{"formula": "tetragonal Pb3SnTe4", "sg": "P4/mmm, No. 123", "case": "Sb incorporated on the Pb sublattice (site 2 of 2), 1 in 12", "xc": "RPBE", "remark": "doubtful: it includes the strain energy of another functional's geometry", "substitution energy [eV]": 1.40}
{"formula": "demicheleite-(I) (BiSI)", "sg": "Pnma", "case": "Hf substituting for Bi, 1 in 8", "xc": "MACE-MPA-0+D3(BJ) (machine-learned potential)", "substitution energy [eV]": -1.95}
{"formula": "rhombohedral CsRbO6Cl2", "sg": "R3m, No. 160", "case": "I incorporated on the Cl sublattice (site 2 of 2), 1 in 6", "xc": "PBE", "remark": "doubtful", "substitution energy [eV]": -1.00}
{"formula": "tetragonal CGeSi14", "sg": "P-42m, No. 111", "case": "As incorporated on the Si sublattice (site 4 of 5), 1 in 28", "xc": "WC", "remark": "doubtful: it includes the strain energy of another functional's geometry", "substitution energy [eV]": 0.48}
{"formula": "cubic In3GaP4", "sg": "P-43m, No. 215", "case": "Zn incorporated on the Ga sublattice, 1 in 4", "xc": "r2SCAN", "remark": "doubtful", "substitution energy [eV]": 0.89}
{"formula": "trigonal Sn2S3Se", "sg": "P3m1, No. 156", "case": "Sb incorporated on the Se sublattice, 1 in 4", "xc": "MACE-MPA-0+D3(BJ) (machine-learned potential)", "substitution energy [eV]": 1.41}
{"formula": "Si2CO2", "case": "Ga incorporated on the Si sublattice in a sheet, 1 in 8", "xc": "SevenNet-l3i5 (machine-learned potential)", "substitution energy [eV]": 1.03}
{"formula": "trigonal Mo2SeTe3", "sg": "P3m1, No. 156", "case": "Sb incorporated on the Te sublattice (site 3 of 3), 1 in 12", "xc": "LDA", "remark": "doubtful: it includes the strain energy of another functional's geometry", "substitution energy [eV]": 1.05}